First-principles data

- Sr2ZnWO6 (P21/c), at 600 K: DFT-r2SCAN third-order force as a percentage of the second-order force for classical thermal displacements 21, 4ph percentage of the scattering rate of heat-carrying modes 20, percent of lattice heat conduction due to interband phonon tunneling 43
- monoclinic LaMoO4Br (Pc, #7): DFT-HSE06 electronic contribution to the dielectric constant 4.17, optical index n 2.04, birefringence Δn 0.030, below-gap reflectance 0.117, high-frequency polarizability α∞ 14.4 Å³ per formula unit